Simulation summary

compound & system & functional & remark & result \\
\hline
the gas-phase addition WO2Cl2 + Si2H6 → W(SiH3O)2Cl2 & - & transition-state theory with Eckart tunneling on PW6B95-D3(BJ)//ωB97X-D3(BJ) & not checked against measurements; spin-contaminated; needs a change of spin, so may be far slower; may be far slower at low pressure; a path in another spin may be far faster; strong spin-orbit coupling is left out & log10 of the high-pressure-limit rate constant (cm³ molecule⁻¹ s⁻¹) for the singlet pathway at 100 °C -40.1; log10 of the high-pressure-limit rate constant (cm³ molecule⁻¹ s⁻¹) for the singlet pathway at 200 °C -34.8; log10 of the high-pressure-limit rate constant (cm³ molecule⁻¹ s⁻¹) for the singlet pathway at 300 °C -31.2; log10 of the high-pressure-limit rate constant (cm³ molecule⁻¹ s⁻¹) for the singlet pathway at 400 °C -28.7 \\
gas-phase reaction Al(CH3)3 + cyclo[OSiH2OSiH2] → Al(OSiH2OSiH2CH3)(CH3)2 & second reactant: a molecular model of a siloxane ring of two Si; surface modeled: silica & transition-state theory with Eckart tunneling on r²SCAN-D4//ωB97X-D3(BJ) & not checked against measurements; overstated, as the saddle lies below the reactants & log10 of the high-pressure-limit rate constant (cm³ molecule⁻¹ s⁻¹) at 100 °C -9.5; log10 of the high-pressure-limit rate constant (cm³ molecule⁻¹ s⁻¹) at 200 °C -9.4; log10 of the high-pressure-limit rate constant (cm³ molecule⁻¹ s⁻¹) at 300 °C -9.6; log10 of the high-pressure-limit rate constant (cm³ molecule⁻¹ s⁻¹) at 400 °C -10.0 \\
the gas-phase abstraction Ru(dmbd)(CO)3 + OH → Ru(CH3C(CH2)C(CH2)CH2)(CO)3 + H2O & dmbd: 2,3-dimethylbutadiene & transition-state theory with Eckart tunneling on ωB97M-V//ωB97X-D3(BJ) & not checked against measurements & log10 of the high-pressure-limit rate constant (cm³ molecule⁻¹ s⁻¹) at 100 °C -13.1; log10 of the high-pressure-limit rate constant (cm³ molecule⁻¹ s⁻¹) at 200 °C -13.1; log10 of the high-pressure-limit rate constant (cm³ molecule⁻¹ s⁻¹) at 300 °C -13.0; log10 of the high-pressure-limit rate constant (cm³ molecule⁻¹ s⁻¹) at 400 °C -12.9 \\
gas-phase oxidative addition NbCp(CO)3 + SiH4 → NbH(SiH3)Cp(CO)3 & - & transition-state theory with Eckart tunneling on PW6B95-D3(BJ)//ωB97X-D3(BJ) & the same calculation in ωB97M-V missed its lab check on rates; in ωB97M-V at 300 °C it's limited by collisions, so only an upper bound; overstated, as the saddle lies below the reactants; may be far slower at low pressure & log10 of the high-pressure-limit rate constant (cm³ molecule⁻¹ s⁻¹) at 100 °C -9.4; log10 of the high-pressure-limit rate constant (cm³ molecule⁻¹ s⁻¹) at 200 °C -9.3; log10 of the high-pressure-limit rate constant (cm³ molecule⁻¹ s⁻¹) at 300 °C -9.3; log10 of the high-pressure-limit rate constant (cm³ molecule⁻¹ s⁻¹) at 400 °C -9.3 \\
formation of MoO(CH$_3$O)(OH)Cl$_2$ from MoO$_2$Cl$_2$ and CH$_3$OH via gas-phase addition & - & transition-state theory with Eckart tunneling on PW6B95-D3(BJ)//ωB97X-D3(BJ) & not checked against measurements; may be far slower at low pressure & log10 of the high-pressure-limit rate constant (cm³ molecule⁻¹ s⁻¹) at 100 °C -23.3; log10 of the high-pressure-limit rate constant (cm³ molecule⁻¹ s⁻¹) at 200 °C -21.5; log10 of the high-pressure-limit rate constant (cm³ molecule⁻¹ s⁻¹) at 300 °C -20.3; log10 of the high-pressure-limit rate constant (cm³ molecule⁻¹ s⁻¹) at 400 °C -19.4 \\
gas-phase reaction SiCl(CH3)3 + Si(NH2)3 → Si(CH3)3 + SiCl(NH2)3 & second reactant: a molecular model of a K centre, which is a threefold Si with an unpaired electron; surface modeled: silicon nitride & transition-state theory with Eckart tunneling on PW6B95-D3(BJ)//ωB97X-D3(BJ) & not checked against measurements & log10 of the high-pressure-limit rate constant (cm³ molecule⁻¹ s⁻¹) at 100 °C -22.0; log10 of the high-pressure-limit rate constant (cm³ molecule⁻¹ s⁻¹) at 200 °C -20.5; log10 of the high-pressure-limit rate constant (cm³ molecule⁻¹ s⁻¹) at 300 °C -19.6; log10 of the high-pressure-limit rate constant (cm³ molecule⁻¹ s⁻¹) at 400 °C -18.9 \\
gas-phase ligand exchange Mo(CH2CHCH2)Cp(CO)2 + Si2H6 → MoHCp(CO)2 + CH2CHCH2SiH2SiH3 & - & transition-state theory with Eckart tunneling on r²SCAN-D4//ωB97X-D3(BJ) & not checked against measurements & log10 of the high-pressure-limit rate constant (cm³ molecule⁻¹ s⁻¹) at 100 °C -37.3; log10 of the high-pressure-limit rate constant (cm³ molecule⁻¹ s⁻¹) at 200 °C -32.6; log10 of the high-pressure-limit rate constant (cm³ molecule⁻¹ s⁻¹) at 300 °C -29.5; log10 of the high-pressure-limit rate constant (cm³ molecule⁻¹ s⁻¹) at 400 °C -27.3 \\
gas-phase protolysis MoO2Cl2 + (CH3)3CNH2 → MoO2((CH3)3CNH)Cl + HCl & - & transition-state theory with Eckart tunneling on ωB97M-V//ωB97X-D3(BJ) & this method missed its lab check on rates & log10 of the high-pressure-limit rate constant (cm³ molecule⁻¹ s⁻¹) at 100 °C -20.9; log10 of the high-pressure-limit rate constant (cm³ molecule⁻¹ s⁻¹) at 200 °C -19.7; log10 of the high-pressure-limit rate constant (cm³ molecule⁻¹ s⁻¹) at 300 °C -19.0; log10 of the high-pressure-limit rate constant (cm³ molecule⁻¹ s⁻¹) at 400 °C -18.4 \\
gas-phase protolysis Ir(acac)(cod) + HI → Ir(cod)I + Hacac & Hacac: acetylacetone (enol), acac: acetylacetonate, cod: 1,5-cyclooctadiene & transition-state theory with Eckart tunneling on ωB97M-V//ωB97X-D3(BJ) & this method missed its lab check on rates & log10 of the high-pressure-limit rate constant (cm³ molecule⁻¹ s⁻¹) at 100 °C -17.2; log10 of the high-pressure-limit rate constant (cm³ molecule⁻¹ s⁻¹) at 200 °C -16.5; log10 of the high-pressure-limit rate constant (cm³ molecule⁻¹ s⁻¹) at 300 °C -16.0; log10 of the high-pressure-limit rate constant (cm³ molecule⁻¹ s⁻¹) at 400 °C -15.6 \\
gas-phase reaction Ru(C2H5)Cp(CO)2 + cyclo[OSiH2OSiH2OSiH2] → Ru(OSiH2OSiH2OSiH2CH2CH3)Cp(CO)2 & second reactant: a molecular model of a siloxane ring of three Si; surface modeled: silica & transition-state theory with Eckart tunneling on PW6B95-D3(BJ)//ωB97X-D3(BJ) & not checked against measurements; part of the path wasn't followed, so the barrier may be higher & log10 of the high-pressure-limit rate constant (cm³ molecule⁻¹ s⁻¹) at 100 °C -48.6; log10 of the high-pressure-limit rate constant (cm³ molecule⁻¹ s⁻¹) at 200 °C -41.7; log10 of the high-pressure-limit rate constant (cm³ molecule⁻¹ s⁻¹) at 300 °C -37.1; log10 of the high-pressure-limit rate constant (cm³ molecule⁻¹ s⁻¹) at 400 °C -33.9 \\
gas-phase reaction Hf(CH3O)(MeCp)2(CH3) + SiH3NHSiH3 → Hf(N(SiH3)2)(CH3O)(MeCp)(CH3) + MeCpH & second reactant: a molecular model of an imide bridge; surface modeled: silicon nitride; MeCpH: 1-methylcyclopentadiene & transition-state theory with Eckart tunneling on r²SCAN-D4//ωB97X-D3(BJ) & not checked against measurements & log10 of the high-pressure-limit rate constant (cm³ molecule⁻¹ s⁻¹) at 100 °C -30.3; log10 of the high-pressure-limit rate constant (cm³ molecule⁻¹ s⁻¹) at 200 °C -27.4; log10 of the high-pressure-limit rate constant (cm³ molecule⁻¹ s⁻¹) at 300 °C -25.5; log10 of the high-pressure-limit rate constant (cm³ molecule⁻¹ s⁻¹) at 400 °C -24.1 \\
the gas-phase ligand exchange SiBr4 + AlCl3 → SiBr3Cl + AlBrCl2 & - & transition-state theory with Eckart tunneling on PBE0-D3(BJ)//ωB97X-D3(BJ) & not checked against measurements & log10 of the high-pressure-limit rate constant (cm³ molecule⁻¹ s⁻¹) at 100 °C -21.9; log10 of the high-pressure-limit rate constant (cm³ molecule⁻¹ s⁻¹) at 200 °C -20.4; log10 of the high-pressure-limit rate constant (cm³ molecule⁻¹ s⁻¹) at 300 °C -19.4; log10 of the high-pressure-limit rate constant (cm³ molecule⁻¹ s⁻¹) at 400 °C -18.7 \\